## FeMoO3 (space group P-31c)
r2SCAN+U results
largest local moment: 4.00 μB
magnetisation μ_0M: 0.00 T
energy of the lowest non-ferromagnetic order relative to the ferromagnetic state: -350 meV per magnetic atom

## Ni3Pd5Te (space group C2/m)
GGA-PBEsol results
remark: the magnetic order is undecided
largest local moment: 0.66 μB
magnetisation μ_0M: 0.20 T
spin polarization ratio at the Fermi energy (absolute value): 45 %
energy of the lowest non-ferromagnetic order relative to the ferromagnetic state: 0.0 meV per magnetic atom

## Fe2HfSe4 (space group R-3m)
r2SCAN+rVV10 results
largest local moment: 3.14 μB
magnetisation μ_0M: 0.00 T
spin polarization ratio at the Fermi energy (absolute value): 0.00 %
energy of the lowest non-ferromagnetic order relative to the ferromagnetic state: -165 meV per magnetic atom

## InRuO4 (space group Pbcn)
r²SCAN results
largest local moment: 1.40 μB
magnetisation μ_0M: 0.00 T
energy of the lowest non-ferromagnetic order relative to the ferromagnetic state: -127 meV per magnetic atom